Simulation summary

TaVMoC2 (R3m, No. 160), neutral point defect Mo_V, supercell of 35 atoms by TASK => density of states within about 0.4 eV of the Fermi level 0.552 states/eV per atom
Sc6Ge2PS3 (P-1, No. 2), point defect Se_S (site 1 of 2), substitution level 1/9 by r2SCAN => density of states within about 0.4 eV of the Fermi level 0.231 states/eV per atom
La5P4Sb (C2/m) by HSE06 => density of states within about 0.4 eV of the Fermi level 0.077 states/eV per atom
Ba6IrPtAu2 (R3, No. 146), neutral point defect Pt_i, supercell of 30 atoms by r2SCAN => density of states within about 0.4 eV of the Fermi level 0.588 states/eV per atom